Calculated properties

r2SCAN+rVV10 gives cubic Cu3NbSe4(110) with a cubic K2O(110) overlayer a work of separation of 1.30 J/m², a shortest distance across of 1.79 Å and an interface dipole of -0.857 eV.